Calculations on BiAl2AsO6 (space group P-1) with r2SCAN0 yield a magnetization M of 0.0 μB per atom.
Calculations on Nb5P4 (niobium phosphide) (space group I4/m) with r2SCAN meta-GGA yield a magnetization M of 0.0 μB per atom.
Calculations on Ba3InN (barium indium nitride) (space group Pm-3m) with r2SCAN meta-GGA yield a magnetization M of 0.0 μB per atom.
Calculations on Sc3B5Sb (space group P-3m1) with r2SCAN meta-GGA yield a magnetization M of 0.0 μB per atom.
With r2SCAN+rVV10, we obtain for Ni2GaSb (nickel gallium antimonide) (space group Pmn2_1) a magnetization M of 0.0 μB per atom.
With r2SCAN+rVV10, we obtain for Na4Sn3GeP4 (space group R3m) a magnetization M of 0.0 μB per atom.
With r2SCAN+U, we obtain for KCu3Ni3Ga(P2O7)4 (space group P1) a magnetization M of 0.0 μB per atom.
Calculations on Ag6GaGe9As12 (space group I-4) with r2SCAN meta-GGA yield a magnetization M of 0.0 μB per atom.
Calculations on Lu2Ge2O7 (space group C2/m) with r2SCAN+U yield a magnetization M of 0.0 μB per atom.
Calculations on NiO (nickel oxide) (space group Fm-3m) with r2SCAN+rVV10 yield a magnetization M of 0.0 μB per atom.
Calculations on Mg15Zn4O19 (magnesium zinc oxide) (space group P6_3) with HSE06 hybrid DFT yield a magnetization M of 0.0 μB per atom.
Calculations on Sc2Ti2O7 (scandium titanium oxide) (space group Fd-3m) with r2SCAN meta-GGA yield a magnetization M of 0.0 μB per atom.
With r2SCAN meta-GGA, we obtain for ordered CuGa0.5Al0.5SeS (space group C2) a magnetization M of 0.0 μB per atom.
Calculations on Sr7Cu16MgO24 (space group P1) with r2SCAN+U yield a magnetization M of 0.0 μB per atom.
Calculations on MgNi8Zn11Ge4 (space group P1) with r2SCAN+rVV10 yield a magnetization M of 0.0 μB per atom.
With r2SCAN meta-GGA, we obtain for La2GaIrO6 (lanthanum gallium iridium oxide) (space group P2_1/c) a magnetization M of 0.0 μB per atom.